Calculated properties

a-InGaZnO4 (cooled at 3 K/ps) with interstitial H, 168-atom model no. 1, EF = E_CBM, chemical potential from ½H2
functional: HISS
remark: a learned potential made the glass; the activation energy is too high, to judge by measurements; corrected for the glass's own relaxation
combined formation (lowest) and long-range migration energy, E_f + Eb, in the +1 charge state: 0.74 eV